Compound	Space group	System	Theory	Remark	Calculated band gap [eV]
YCu₂Ga₂	P4/nmm, tetragonal	-	HSE	-	0.00
InGaSeTe	P6₃mc, hexagonal	freestanding sheet, 3 layers thick	HSE06+D3	-	1.40
SrAuBi (112̄0) surface	P6₃mc, hexagonal	d_slab = 9.6 Å	GGA-PBEsol	-	0.00
Ag5Al	P-3m1	(10-10) surface, 10.0 Å film	HSE	-	0.00
Cu₂ZnHfS₄	P4̄2m, tetragonal	-	HSE	-	1.99
Ca₂Ni₂Ge	-	thin (100)-oriented layer, slab thickness of about 9 Å, indexed in the ordered cell, Ca atoms nearest the surface replaced with Li	HSE	-	0.00
CuC₄N₂H₄Cl₂	C2/m, monoclinic	freestanding sheet, 2 layers thick	HSE06+D3	-	2.98
Sn₂Ge₃SeTe₄ (010) surface	Imm2, orthorhombic	d_slab = 12.0 Å	LDA	doubtful: the gap is so narrow that the bands may be crossed or inverted	0.13
Ti3TlC	Pm-3m	-	MGGAC	-	0.00
double perovskite La₂NiRuO₆ (010) surface	-	d_slab = 8.5 Å	HISS	-	2.77
Ta₃NbC₄	Fmm2, orthorhombic	-	HSE	-	0.00
Sc₂Fe₃Cu (101̄0) surface	P6₃/mmc, hexagonal	d_slab = 8.3 Å	r2SCAN+rVV10	-	0.00
Ba₂MgSO₆	Fm3̄m, cubic	-	HSE06@PBE	-	3.32
Sc₅HfZn₆	-	thin (010)-oriented layer, film thickness ~14 Å, {110}-oriented with respect to the parent cubic axes, Y in place of the outermost Sc	HSE	-	0.00
Hf₂TaSe₆	R3̄, rhombohedral	freestanding sheet, 2 layers thick	HSEsol	-	0.00
YAu2Al2	I4/mmm	(100) surface, 6.1 Å film	LDA	-	0.00
Zr4GaSi	P4/mcc	(101) surface, 4.1 Å film	HSE	-	0.00
Zr₂Ti₂N₃ (001) surface	C2/m, monoclinic	d_slab = 5.1 Å	HSE	-	0.00
Y₅Sc₃As₈	R3̄m, rhombohedral	-	LDA	-	0.00
In₆P₂As₃Sb (110) surface	P2/m, monoclinic	d_slab = 6.9 Å	GGA-PBEsol	-	0.00
SrGe₂As₂	R3̄m, rhombohedral	freestanding sheet, 3 layers thick	HSE	-	0.30
InGaAsSb	P3m1, trigonal	-	GW (G0W0@HSE06)	-	0.50
SrPt₂Ge (101̄0) surface	P6₃/mmc, hexagonal	d_slab = 7.5 Å	r²SCAN	-	0.00
ZrAg₄ (001) surface	Immm, orthorhombic	d_slab = 7.3 Å	HSE	-	0.00
CaPtP (112̄0) surface	P6̄m2, hexagonal	d_slab = 10.0 Å	r²SCAN	-	0.00
La₃Ni₃Ge₂	-	thin (001)-oriented layer, slab thickness of about 8 Å, indexed in the ordered cell, La atoms nearest the surface replaced with Sc	HSE	-	0.00
MnSnSb₂O₈ (010) surface	Cmmm, orthorhombic	d_slab = 3.4 Å	PBEsol+DMFT	not the ground state	0.00
Sc₂HfB₆ (101̄0) surface	P6/mmm, hexagonal	d_slab = 14.1 Å	HSE12	-	0.00
YbSn3	-	(111) film, about 11 Å thick, with Ge for the outermost Sn	r²SCAN	4f levels left out	0.00
Ti₂Nb₃Ru₅	-	thin (100)-oriented layer, film thickness ~13 Å, {211}-oriented with respect to the parent cubic axes, Al in place of the outermost Ru	HSE	-	0.00
HgZn₂S₃	-	thin (112̄0)-oriented layer, ≈8-Å-thick layer, indices in the ordered crystal's lattice basis	TASK	-	2.68
WMo₂CrC₄	Imm2, orthorhombic	-	r²SCAN	-	0.00